Calculated properties

## cubic ZnGaSn (#216)
r²SCAN results
DOS at E<sub>F</sub> with SOC: 0.36 per eV per atom